2H-TaS2 (P63/mmc), -1.5% biaxial strain in the (0001) plane / rSCAN / N(E) within ~0.2 eV of E$_F$: 0.730 states/eV per atom
Cu$_4$TiLi (F$\bar{4}$3m), lattice parameters set to LiZrCu$_4$ values / hybrid DFT (HSE06) / N(E) within ~0.2 eV of E$_F$: 0.556 states/eV per atom
TaVGe$_4$ (C2/m) / LDA (VWN) / N(E) within ~0.2 eV of E$_F$: 0.363 states/eV per atom
Ag$_2$La$_2$O$_5$ (C2/m), biaxially strained by -3% in the (100) plane / DFT (PBEsol) / N(E) within ~0.2 eV of E$_F$: 0.295 states/eV per atom / ⟨σ$_∥$⟩ (tension positive): -6.867 GPa
RuBaAs (P4/nmm) / DFT-LDA / N(E) within ~0.2 eV of E$_F$: 0.828 states/eV per atom
CuPtLa$_2$ (Amm2), -3.6% (100) biaxial strain, out-of-plane dimension fixed / mBEEF / N(E) within ~0.2 eV of E$_F$: 0.843 states/eV per atom / Fermi velocity averaged over the Fermi surface: 3.936 10⁵ m/s
Ta2MoW3 (Cmmm) / DFT (r2SCAN) / N(E) within ~0.2 eV of E$_F$: 0.490 states/eV per atom / free-carrier plasma energy averaged over all directions: 6.780 eV / direction-averaged ρλ: 9.407 10⁻¹⁶ Ω m²
LiCu2Si (Fm-3m) / WC / N(E) within ~0.2 eV of E$_F$: 0.224 states/eV per atom / Fermi velocity averaged over the Fermi surface: 10.65 10⁵ m/s
Zn$_2$Ag$_2$Sr (I4/mmm) / DFT-LDA / N(E) within ~0.2 eV of E$_F$: 0.444 states/eV per atom
Al4NAs3 (Pmm2), on the lattice of Ga4NAs3 / DFT-LDA / N(E) within ~0.2 eV of E$_F$: 0.036 states/eV per atom
Hf$_2$MgC (R$\bar{3}$m) / hybrid DFT (HSE06) / N(E) within ~0.2 eV of E$_F$: 0.359 states/eV per atom / Fermi velocity averaged over the Fermi surface: 4.526 10⁵ m/s
Al$_3$Cu$_3$Pt$_2$ (P$\bar{6}$2m) / HSE12s / N(E) within ~0.2 eV of E$_F$: 0.223 states/eV per atom
Sc4C2SbAs (P-6m2) / optB88-vdW / N(E) within ~0.2 eV of E$_F$: 0.316 states/eV per atom
TiHfGe$_2$Si$_2$ (C2) / rSCAN / N(E) within ~0.2 eV of E$_F$: 0.326 states/eV per atom
ordered Sn$_{0.25}$Ge$_{0.75}$ (R3m), +1% (0001) biaxial strain, out-of-plane dimension fixed / optB88-vdW / N(E) within ~0.2 eV of E$_F$: 0.097 states/eV per atom / strain energy per atom: 2.226 meV per atom / ⟨σ$_∥$⟩ (tension positive): 1.187 GPa
AlCuNiTi (F$\bar{4}$3m) / DFT (r2SCAN) / N(E) within ~0.2 eV of E$_F$: 0.479 states/eV per atom / Fermi velocity averaged over the Fermi surface: 3.291 10⁵ m/s / free-carrier plasma energy averaged over all directions: 3.307 eV / direction-averaged ρλ: 16.10 10⁻¹⁶ Ω m²